RPBE//rev-vdW-DF2 run on surface reaction NH2* + O* → NH* + OH* on the Al-terminated RuAl(100) surface (remark: not checked against measurements) finished: reaction energy (each species adsorbed separately) = 0.69 eV